DFT results

formula; space group; method; remark; energy of mixing ΔE_mix (reference states: MgTe and ZnTe, both in space group P63/mmc) [meV per atom]
Mg1 Te6 Zn5; P-31m, trigonal; WC; doubtful: it includes the strain energy of another functional's geometry; 16.73